{"compound": "HfO2:(Y,F) in the polar Pca2₁ phase, 3.12% cation-site Y and 1.56% anion-site F", "system": "unstressed, disorder represented by a single Hf31YO63F quasirandom cell", "method": "r2SCAN", "remark": "not checked against measurements", "tr(ε_∞)/3": 4.66}
{"compound": "Cl-terminated Ge(001)-(2×1) except at the reaction site", "system": "reaction F* + H* → HF(g) (recombinative desorption) at the two atoms of one dimer (Ge-F and Ge-H), slab model with a 2.56 nm² lateral cell", "method": "HSE06-D3(BJ)//r2SCAN+rVV10 with a ωB97M-V cluster correction", "remark": "not checked against measurements", "reaction energy ΔE_r to the isolated products [eV]": 1.60, "ΔE_r to the adsorbed product state, prior to desorption [eV]": 0.97, "energy required to desorb the gaseous product [eV]": 0.63}
{"compound": "pristine Mo(110)", "system": "band of the Si-H stretch of SiH bonded to four Mo (one mode per cell) at the reacting site after the step SiH2Cl* → SiH2* + Cl* (earlier: SiH2Cl2 dissociates at its bond to Cl), computational cell 1.1 nm² in area", "method": "rev-vdW-DF2", "remark": "such values missed their lab check in r2SCAN+rVV10; the product may have lower forms", "wave number (harmonic) [cm⁻¹]": 2107}
{"compound": "dissociation step *Ni(CO)3 → *Ni(CO)2 + *CO on the (111) facet of Ni", "method": "RPBE//rev-vdW-DF2", "remark": "no saddle was found on the path", "E_a along the proposed path (from the adsorbed reactant) [eV]": 0.00}
{"compound": "alpha-aluminum(III) oxide", "system": "substitutional C impurity at the O site next to a H interstitial defect, overall spin moment 1 μB when the defect charge is -2, 0 μB when it is -3", "method": "r2SCAN", "remark": "one charge is never the lowest (negative U); the pair isn't bound at some charges; the carrier changes its orbital on the way; such barriers missed their lab check, and real ones can be far lower", "classical barrier for electron capture at charge state -2 (configuration-coordinate diagram) [eV]": 0.00, "E_b (Marcus), electron capture, q = -2 [eV]": 0.01, "Marcus barrier for hole capture in charge state -3 [eV]": 0.66}
{"compound": "AlH(CH3)2* on Al/Rh-terminated RhAl(110) precovered with 15.8 Al*/nm²", "system": "slab area 1.01 × 10⁻¹⁴ cm² per cell", "method": "r2SCAN+rVV10//rev-vdW-DF2", "remark": "the same calculation in rev-vdW-DF2 missed its lab check on clean surfaces; a bond is so stretched that an adsorbate may be little more than its pieces; the clean surface was searched harder than the layer", "adsorption energy penalty vs. the clean surface (positive = weaker binding) [eV]": 1.18}
{"compound": "4H-carborundum", "space_group": "#186", "system": "substitutional Cl impurity at the C site next to a substitutional vanadium impurity at the Si site, 4H polytype, charge 0, spin 1, on the quasi-cubic site of C and the quasi-cubic site of Si, about Cs symmetry, nucleus: Si with 4 C at 1.84 to 1.90 Å, 3.16 Å from the atom with the most spin, mean of 4 alike", "method": "DD-PBE0 on HSE06 geometries", "Voronoi spin population of the atom [electrons]": 0.006}
{"compound": "CHCNH2* → CHCNH* + H* step on a θ-CuAl2(101) slab with mixed Al/Cu termination", "method": "harmonic transition-state theory on r2SCAN+rVV10//rev-vdW-DF2", "remark": "the same calculation in rev-vdW-DF2 missed its lab check on barriers; the surface itself rearranges", "log10 k_fwd (s⁻¹) at 200 °C": -0.4, "log10 k_fwd (s⁻¹) at 300 °C": 1.8, "log10 k_fwd (s⁻¹) at 400 °C": 3.4, "log10 k_b (s⁻¹ per site, unit coverages) at 300 °C": 0.8, "log10 of the reactive sticking coefficient at 300 °C": 0.0}
{"compound": "reaction Ir(MeCp)(chd)* + O* → Ir(cyclo[C(CH2)CHCHCHCH])(chd)* + OH* on Ir(211) precovered with 7.7 O per nm²", "system": "1.82 nm² cell, chd: 1,3-cyclohexadiene", "method": "r2SCAN+rVV10//rev-vdW-DF2", "remark": "the same calculation in rev-vdW-DF2 missed its lab check on clean surfaces' barriers; the barrier may be too low, as DFT didn't follow the whole path; it binds differently on the clean surface; the clean surface's cell may differ in width", "difference in gas-referenced transition-state energy between the covered and clean surfaces (covered − clean) [eV]": 2.34}
{"compound": "bixbyite yttrium sesquioxide", "system": "substitutional Ge impurity at the Y site next to a substitutional Si impurity at the Y site, charge +2, C1 symmetry, atom: the defect's Si, with 4 O as neighbours", "method": "r2SCAN", "maximum eigenvalue of the atom's 3×3 on-site Hessian block (all other atoms frozen) [eV/Å²]": 36.7, "middle eigenvalue of the on-site force-constant matrix with all other atoms held fixed [eV/Å²]": 36.1, "on-site IFC (softest axis, other atoms fixed) [eV/Å²]": 31.7}
{"compound": "rock salt titanium(III) nitride", "system": "substitutional Ni impurity at the Ti site next to a vacant Ti site, in the lowest-lying minimum on its diffusion path", "method": "PBEsol", "remark": "not checked against measurements", "lowest principal value of the force dipole tensor (positive when it dilates the crystal) [eV]": -7.7, "median of the three elastic dipole tensor eigenvalues (positive when the crystal tends to expand) [eV]": -4.4, "largest eigenvalue of the defect force-dipole tensor (positive when the defect expands the lattice) [eV]": -2.3}
{"compound": "acetic acid adsorbed on bare InAs(110)", "system": "coverage 0.64 per nm², intact", "method": "r2SCAN+rVV10 in VASP", "remark": "this method missed its lab check", "E_ads (negative for stable adsorption) [eV]": -1.03}